Calculated properties

| Formula | Space group | Case | Method | Remark | Gallium-69 contact hyperfine constant [MHz] | b(⁶⁹Ga) (axial hf term, A∥ = a + 2b) [MHz] |
|---|---|---|---|---|---|---|
| beta-gallia | C2/m, No. 12 | Ge dopant on a Ga site adjacent to a Ti dopant on a Ga site, charge +1, spin 1/2, on the Ga site with 4 O at a mean 1.84 Å and the Ga site with 6 O at a mean 2.00 Å, about C1 symmetry, nucleus: Ga with 6 O at 1.93 to 2.07 Å, 3.05 Å from the atom with the most spin | r2SCAN on HSE06 geometries | rough, as it's sensitive to the k-mesh; the isotropic part lacks core polarization; in a test radical the isotropic part was over 25% off the all-electron value | 192 | 1.29 |
| wurtzite gallium(III) nitride | - | Cd dopant on a Ga site adjacent to a Sc dopant on a Ga site, charge 0, spin 1/2, about Cs symmetry, nucleus: Ga with 4 N at 1.93 to 1.95 Å, 1.95 Å from the atom with the most spin | PBEsol on HSE06 geometries | the isotropic part lacks core polarization | -47.6 | 1.61 |
| zinc-blende gallium(III) phosphide | - | Hg dopant on a Ga site, charge 0, spin 1/2, about Cs symmetry, nucleus: Ga with 4 P at 2.34 to 2.37 Å, 2.34 Å from the atom with the most spin, mean of 2 alike | r2SCAN on HSE06 geometries | probably depends on the cell's size; sensitive to the k-mesh; the isotropic part lacks core polarization; in a test radical the isotropic part was over 25% off the all-electron value | -27.8 | 1.88 |
| zinc-blende gallium(III) arsenide | F-43m, No. 216 | antisite Ga on the As sublattice adjacent to a S dopant on an As site, charge 0, spin 1/2, about C1 symmetry, nucleus: Ga with 1 Ga at 2.38 Å, 2 As at 2.47 to 2.49 Å and 1 S at 2.52 Å, 2.38 Å from the atom with the most spin | HSE06 | sensitive to the k-mesh; the isotropic part lacks core polarization | -53.5 | 5.66 |
| 4H-carborundum | - | Ga dopant on a Si site adjacent to a S dopant on a C site, 4H polytype, charge 0, spin 1/2, on the hexagonal site of C and the hexagonal site of Si, about C1 symmetry, nucleus: Ga with 3 C at 1.94 to 1.95 Å and 1 S at 2.28 Å, part of the defect, 3.63 Å from the atom with the most spin | r2SCAN on HSE06 geometries | may not be the lowest state of this charge; the cell is far too small for this state; sensitive to the k-mesh; rough, as it's sensitive to the k-mesh; the isotropic part lacks core polarization; in a test radical the isotropic part was over 25% off the all-electron value | 4.25 | -0.22 |